Computed values

- KTlInBr3 (Imm2): GGA-PBEsol volume 34.9 Å³ per atom
- triclinic Bi₂In₂S₅O (P1): r²SCAN mean electron effective mass 0.58 electron masses